First-principles data

When the As–vacancy complex (As$_{Si}$–V$_{O}$) in α-quartz SiO$_{2}$ (#154) is calculated with HSE06 hybrid DFT (remark: the host may rearrange around As_Si–v_O(+2); As_Si–v_O(+2) may not be converged), the binding energy (positive if they attract) (As_Si(+1) + v_O(+1) → As_Si–v_O(+2)) is 1.59 eV.

When F on O's site next to Mg on Al's site in α-Al2O3 (R-3c) is calculated with HSE06 hybrid DFT, the binding energy (positive if they attract) (Fermi level at the valence band's top) is 0.10 eV, the binding energy (positive if they attract) (Fermi level at mid-gap) is 0.78 eV, the binding energy (positive if they attract) (Fermi level at the conduction band's bottom) is -0.12 eV and the binding energy (positive if they attract) (between neutral defects) is 8.14 eV.

We ran HSE06 hybrid DFT on Nb on Hf's site next to interstitial F in monoclinic HfO2 (P21/c) (remark: Nb_Hf–F_i can rearrange into a lower defect; F_i can rearrange into a lower defect) and found that its binding energy (positive if they attract) (Fermi level at mid-gap) is 0.31 eV and its binding energy (positive if they attract) (Fermi level at the conduction band's bottom) is -0.02 eV.

We ran HSE06 hybrid DFT on the Ca–F complex (Ca$_{Zr}$–F$_{i}$) in m-ZrO$_{2}$ (remark: Ca_Zr–F_i(-1) can rearrange into a lower defect; the host may rearrange around Ca_Zr–F_i(-1); Ca_Zr–F_i can rearrange into a lower defect; the host may rearrange around Ca_Zr(0); F_i(+1) can rearrange into a lower defect; F_i can rearrange into a lower defect) and found that its binding energy (positive if they attract) (Fermi level at the host's own trapped hole's level) is 0.33 eV.

When the O–O complex (O$_{C}$–O$_{i}$) in 4H-SiC is calculated with HSE06 hybrid DFT, the binding energy (positive if they attract) (Fermi level at the valence band's top) is 0.64 eV, the binding energy (positive if they attract) (Fermi level at mid-gap) is 3.32 eV, the binding energy (positive if they attract) (Fermi level at the conduction band's bottom) is 3.33 eV and the binding energy (positive if they attract) (between neutral defects) is 4.63 eV.

When the Al–Sc complex (Al$_{Zr}$–Sc$_{Hf}$) in ordered Hf$_{0.5}$Zr$_{0.5}$O$_{2}$ (#7) (an ordered alloy) is calculated with PBE0 (remark: Al_Zr–Sc_Hf(+2) can rearrange into a lower defect; the host may rearrange around Al_Zr–Sc_Hf(+2); Al_Zr–Sc_Hf can rearrange into a lower defect; the host may rearrange around Al_Zr(+1); the host may rearrange around Sc_Hf(+1)), the binding energy (positive if they attract) (Al_Zr(+1) + Sc_Hf(+1) → Al_Zr–Sc_Hf(+2)) is 1.05 eV.

We ran HSE06 hybrid DFT on the Al–W complex (Al$_{In}$–W$_{In}$) in bixbyite In$_{2}$O$_{3}$ and found that its binding energy (positive if they attract) (Fermi level at the host's own trapped hole's level) is -0.12 eV, its binding energy (positive if they attract) (Fermi level at mid-gap) is 0.18 eV, its binding energy (positive if they attract) (Fermi level at the conduction band's bottom) is 0.18 eV and its binding energy (positive if they attract) (between neutral defects) is 0.18 eV.